DFT results

transition-state theory on r²SCAN+rVV10 run on bare Mo(110), HfCl4 adsorbed on a full inhibitor layer of trimethoxy(propyl)silane (bound by Si(nPr)(OMe)3 → SiC5H13O2* + CH2O* + ½ H2; 2.0 per nm²), less one molecule per cell,, 1.54 nm² cell (remark: not checked against measurements; it binds more strongly between the inhibitors; with estimated vibrations) finished: k_B T² d ln k_des/dT for molecular desorption at 250 °C = 2.68 eV, base-10 logarithm of the Arrhenius A factor for non-dissociative desorption in s⁻¹ at 250 °C = 17.1, common logarithm of k_des in s⁻¹ for the molecularly adsorbed species leaving intact at 150 °C = -14.8, common logarithm of k_des in s⁻¹ for the molecularly adsorbed species leaving intact at 250 °C = -8.7, common logarithm of k_des in s⁻¹ for the molecularly adsorbed species leaving intact at 350 °C = -4.5
r²SCAN run on SiC (F-43m), 30° Shockley partial, Burgers vector 1/6⟨112⟩, line along ⟨110⟩, glide plane (111), core structure: shuffle set, without the glide set's core column, dipole array with cores 14 Å apart (remark: the same calculation in HSE06 missed its lab check; the cell has little or no gap, so it may not be converged; bands overlap or are partly filled) finished: highest occupied electronic state of the two cores, referenced to the bulk valence band edge (bulk E_g = 1.72 eV) = 1.00 eV, LUMO energy above the bulk valence-band edge, both cores considered, with a bulk bandgap of 1.72 eV = 1.34 eV
r²SCAN run on amorphous InGaZnO4 of low density (5.24 g/cm³), O atom (bonded to 2 In and 2 Zn; 3.19 Å from the defect) at interstitial H (charge +1; as a hydroxyl; nearest metals In at 2.6 Å, Zn at 2.6 Å, Ga at 2.7 Å, In at 2.8 Å and Zn at 2.8 Å) (remark: not checked against measurements; a learned potential made the glass; without the cell's charged background, about 0.2 eV higher per unit of positive charge; with the core hole its sign may differ) finished: initial-state O 1s core-level binding energy shift relative to the O average in the defect-free film = 0.08 eV, initial-state O 1s core-level binding energy shift relative to the same atom in the defect-free structure = 0.38 eV
rev-vdW-DF2 run on low-cristobalite SiO₂(101) (single-silanol coverage: 4.9 nm⁻²), band of the skeletal bend at N bonded to two C and Hf (mixed with the torsion of CH3 bonded to N; Hf-N stretch of N bonded to two C and Hf; one mode per cell) at the reacting site after the step O-Hf(C5H5)(NMe2)2* → O-HfH(C5H5)(NMe2)* + MeN=CH2 (earlier: HfCp(NMe2)3 binds at O-H and loses NMe2 as HNMe2), A_cell = 1.6 nm² (remark: not checked against measurements; the product may have lower forms) finished: infrared band strength per cell for out-of-plane polarisation = 1.3 km/mol
r²SCAN+rVV10 run on monoclinic As2Se3 (P21/c), O on Se's site, on the 4e site with 2 As neighbours at a mean 2.41 Å finished: nearest-neighbour O–As distance, charge state 0 = 1.80 Å, O off-site displacement, q = 0 = 0.64 Å, nearest-neighbour O–As distance, charge state -2 = 1.77 Å, O off-site displacement, q = -2 = 0.68 Å
r²SCAN+rVV10 run on bare Si(100), with buckled dimers (p(2×2)), reaction MoO2Cl2 → MoO2Cl* + Cl* (dissociative adsorption), 1.18 nm² cell (remark: this method missed its lab check on barriers; no saddle was found; the barrier from the intact adsorbed state is unknown) finished: energy barrier measured from the start of the path = 0.00 eV
HSE06 ΔSCF on r²SCAN+rVV10 geometries run on hydroxyl-covered monoclinic ZrO₂(1̄11) with a bridging OH density of 4.5 × 10¹⁴ cm⁻², C atom (in C4H12NSi; bonded to 3 H and C; one of 2 alike) of the adsorbed product of the step O-H* + SiH2(NEt2)2 → O-SiH2(NEt2)* + HNEt2, surface concentration Γ = 0.75 nm⁻² (remark: its lab check passed, but had no case like this; the product may have lower forms) finished: C 1s XPS binding energy referred to the vacuum level of the surface before adsorption and calibrated to a single measured peak = 289.64 eV
r²SCAN on r²SCAN+rVV10 geometries run on substrate-free Hf₀.₅Zr₀.₅O₂ film 2 cation layers thick, cut parallel to the (100) plane of the antipolar Pbca crystal, indexing cell: 10.0 × 5.2 × 5.1 Å, cation order: alternating Hf/Zr planes, adsorbates: none (remark: not checked against measurements) finished: surface energy γ (mean of both faces) = 1.83 J/m2, ΔE_tot w.r.t. the bulk P21/c phase = 1553.1 meV per cation, bulk energy difference ΔE, parent phase minus monoclinic (P21/c) phase = 40.9 meV per cation, vacuum-level difference ΔE_vac between the two sides (absolute value) = 0.00 eV
r²SCAN ΔSCF on r²SCAN+rVV10 geometries run on (2×2)-O/Ru(0001) (0.25 ML, hcp hollow), Cl atom (bonded to 3 Ru of the surface) of reacted TiCl4 (split into Cl3Ti (on O and Ru) and Cl (on Ru)), surface concentration Γ = 0.99 nm⁻² (remark: not checked against measurements; other products may be lower) finished: Cl 2p3/2 binding energy shift relative to Cl bonded to Ti in gas-phase TiCl₄ (work function of the adsorbate-free surface added) = -2.06 eV, Cl 2p3/2 CLS in the initial-state approximation, relative to Cl bonded to Ti in gas-phase TiCl₄, after addition of the adsorbate-free slab's work function = 0.76 eV, final-state term of ΔBE(Cl 2p3/2) vs. Cl bonded to Ti in gas-phase TiCl₄, after adding the work function Φ of the adsorbate-free surface = -2.82 eV
transition-state theory on rev-vdW-DF2//r²SCAN+rVV10 run on amorphous HfO2 with 6.7 OH per nm², reaction O-H* + Hf(NMe2)4 → O-Hf(NMe2)3* + HNMe2 (Hf(NMe2)4 = tetrakis(dimethylamido)hafnium) at a full inhibitor layer of methoxytrimethylsilane (bound by SiMe3(OMe) + H* → SiC3H9* + CH4O; 2.5 per nm²), less one molecule per cell,, 1.19 nm² cell, gas at 10 Pa (remark: not checked against measurements; from a constrained structure, not a true saddle; one patch of a glass that a learned potential made; with estimated vibrations) finished: Arrhenius activation energy of the reaction from the adsorbed state at 250 °C = 0.21 eV, lg(k/s⁻¹) for the reaction starting from the adsorbed state, 250 °C = 7.9, decadic logarithm of the reverse reaction rate constant, k in s⁻¹, at 250 °C = 11.3, log10 of the reactive uptake coefficient at 250 °C = -4.3
r²SCAN+rVV10//rev-vdW-DF2 run on reaction cyclo[CH2CH2CHCHCH]* → CpH* + H* on Si-terminated C54-TiSi2(111) (remark: the same calculation in rev-vdW-DF2 missed its lab check) finished: activation energy from the adsorbed reactant = 0.81 eV
transition-state theory on HSE06-D3(BJ)//r²SCAN+rVV10 run on amorphous Si₃N₄ with 4.3×10¹⁴ cm⁻² NH₂ and 4.3×10¹⁴ cm⁻² NH, reaction [C11H19O2]* + Ru(tmm)(CO)3 → [C11H19O2]Ru(tmm)(CO)2* + CO (Ru(tmm)(CO)3 = tricarbonyl(trimethylenemethane)ruthenium) at a full inhibitor layer of 2,2,6,6-tetramethyl-3,5-heptanedione (enol) (bound by Hthd + NH2* → C11H19O2* + NH3; 1.7 per nm²), 10 Pa gas pressure, 1.16 nm² cell (remark: not checked against measurements; an unconfirmed saddle; its edge-sharing tetrahedra may be unusually reactive; one patch of a glass that a learned potential made; the slab has a lower form; with estimated vibrations) finished: log10 of the site-normalized net reaction rate in s⁻¹ at 150 °C, with competing channels neglected = -25.9, log10 of the site-normalized net reaction rate in s⁻¹ at 250 °C, with competing channels neglected = -21.0, log10 of the site-normalized net reaction rate in s⁻¹ at 350 °C, with competing channels neglected = -17.6